First-principles data

| formula | space group | system | theory | remark | maximum zone-center phonon frequency (no LO-TO splitting) [1/cm] |
|---|---|---|---|---|---|
| CrGe | P2₁3 | +0.5% biaxial strain in the (001) plane | r2SCAN | without LO-TO splitting | 303 |
| Lu2PdAg | P4/mmm | on the lattice of Y2PdAg | HSE06 | without LO-TO splitting | 111 |
| Hf3ZrN4 | P4/mmm | - | PBEsol | without LO-TO splitting | 535 |
| La2Pd2PSbO2 | P4mm | on the lattice of La2Pd2PAsO2 | SevenNet-0 (machine-learned potential) | doubtful: it relaxed to a cell whose proportions differ from the given one's by over 8%; without LO-TO splitting | 427 |
| Zn2STe | P3m1 | - | PBEsol | without LO-TO splitting | 298 |
| LiNi₂P₂ | I4/mmm | +3% biaxial strain in the (001) plane | HSE06 | without LO-TO splitting | 493 |
| CsIn₂Rb₃Te₄Tl₂ | Pm | - | HSE06 | without LO-TO splitting | 124 |
| MoNbV₂ | P4/mmm | on the lattice of V2NbFe | MACE-MPA-0 (machine-learned potential) | without LO-TO splitting | 288 |
| S₂SeSnZn₂ | P3m1 | - | r2SCAN | without LO-TO splitting | 370 |
| HfNiPtZn | F4̄3m | +2% biaxial strain in the (111) plane | PBEsol | without LO-TO splitting | 188 |
| MoSe₃TeZr | P3m1 | +4.5% shear strain between [1-100] and [0001] | rVV10 | without LO-TO splitting | 277 |
| Ag₂La₄O | I4/mmm | - | PBEsol | without LO-TO splitting | 344 |
| O₆PbSc₂Sn | R3 | +3% biaxial strain in the (0001) plane, other dimensions held | HSE06 | without LO-TO splitting | 615 |
| BKP₂Rb₂ | I4/mmm | - | PBEsol | without LO-TO splitting | 1120 |
| AlAuCd₂Se₄ | I4̄2m | - | PET-MAD-S 1.6 (machine-learned potential) | without LO-TO splitting | 340 |
| LiSrP | P-6m2 | - | HSE06 | without LO-TO splitting | 428 |
| Rb2Zn2OSe2 | C2/m | +1% uniaxial strain along [100] | r2SCAN | without LO-TO splitting | 638 |
| CdMgSSe | P3m1 | - | PBEsol | without LO-TO splitting | 325 |
| Ca₄SSe₇Si₂ | Pm | - | r2SCAN | without LO-TO splitting | 484 |
| Ag₂Se₂SnTe | Cmc2₁ | - | r2SCAN | without LO-TO splitting | 240 |
| FMnSe | P3m1 | - | r²SCAN+rVV10 | without LO-TO splitting | 313 |
| In₂SSn | I4̄2d | +1.5% biaxial strain in the (001) plane, other dimensions held | LDA | without LO-TO splitting | 224 |
| BrLaO₄Sb₂ | P4/mmm | - | vdW-DF-cx | without LO-TO splitting | 508 |
| Ru₂VZn | P4/mmm | - | HSE06 | without LO-TO splitting | 299 |
| B₂NP | P4̄m2 | +1.5% biaxial strain in the (110) plane | PET-OMat-S (machine-learned potential) | without LO-TO splitting | 931 |
| InLa₂Zn | Pmm2 | - | PET-MAD-S 1.6 (machine-learned potential) | without LO-TO splitting | 144 |
| Cl₆MoNa | R3̄ | +3% uniaxial strain along [0001] | PBEsol | without LO-TO splitting | 359 |
| MgHg2S3 | Cc | +3.6% uniaxial strain along [010] | r2SCAN | without LO-TO splitting | 339 |
| Ge4SF6 | R3 | at 6 GPa | rVV10 | doubtful: it relaxed to a cell whose proportions differ from the given one's by over 8%; without LO-TO splitting | 421 |
| Mo₂SSe₂Te₃W | Cm | -1.5% biaxial strain in the (001) plane | rVV10 | without LO-TO splitting | 358 |
| BGa₂InPSb₃ | Cm | +2% biaxial strain in the (010) plane | SOGGA | without LO-TO splitting | 581 |
| BaO₆PdPt₂ | Cmmm | - | GAM | without LO-TO splitting | 546 |